Computed values

| crystal | case | theory | remark | ¹⁷O NMR quadrupolar coupling parameter C_Q [MHz] |
|---|---|---|---|---|
| amorphous In-Ga-Zn oxide (In:Ga:Zn = 2:1:2) | O atom (bonded to 1 Ga and 3 Zn; 2.91 Å from the defect) at an O vacancy with one H 3.5 Å away (charge -1; as H on metal; the missing O was bonded to 1 In, 1 Ga and 1 Zn; the metals nearest to the vacant site are Zn at 1.7 Å, In at 1.9 Å, In at 2.4 Å, Zn at 3.3 Å and In at 3.4 Å) | HSE06 on r²SCAN geometries | such values missed their lab check; a learned potential made the glass; it may ionize in a larger cell; metals trap two of the electrons, and in HSE06 such forms are almost never as stable as charge +1 | -3.30 |
| amorphous In-Ga-Zn oxide (In:Ga:Zn = 3:2:1) | O atom (bonded to 1 In, 1 Ga and 1 Zn; to 1 In, 1 Ga and 2 Zn without the defect; 2.74 Å from the defect) at an O vacancy (charge +2; the missing O was bonded to 3 In; nearest metals In at 2.0 Å, In at 2.3 Å, In at 2.4 Å, Ga at 3.1 Å and Ga at 3.4 Å) | LAK on r²SCAN geometries | such values missed their lab check; a learned potential made the glass | 4.71 |